Calculated properties

We ran r²SCAN+rVV10 on ScInTe3 (R3m) and found that its modulus of rigidity is 17 GPa and its Young's modulus E is 42 GPa.